formula	symmetry	measured	theory	remark	calculated VBM–CBM gap [eV]
triclinic Si2TeS	No. 1	-	HSE06	-	1.1
rutile-type ZrO2	P42/mnm	ZrO2 (phase not stated): band gap 5.8 eV	DD-r²SCANH with spin-orbit coupling	-	6.0
rhombohedral CsK8Br	No. 166	-	r2SCAN	-	0.0
Nd2PdPtO5	P42/m	-	an optimally tuned hybrid	4f levels left out	3.0
tetragonal NaSrTaWO6	No. 99	-	r2SCAN	-	0.0
orthorhombic La2GaSbO7	No. 74	-	r2SCAN	-	3.0
W4Re2C5	R3m	-	r2SCAN	-	0.0
hexagonal Al2Mo3O8	No. 186	-	HSE06	-	1.1